According to r²SCAN, NdMgNi2 (Pmma) (remark: 4f moments left out) has a magnetization M of 0.0 μ_B/atom.

According to HSE06+D3, Tl3SbTeS2 (Cm) has a magnetization M of 0.0 μ_B/atom.

According to GGA-PBE, theta-copper dialuminide has a magnetization M of 0.0 μ_B/atom.

At the r²SCAN level, LaRuGe (Cmcm) shows a magnetization M of 0.0 μ_B/atom.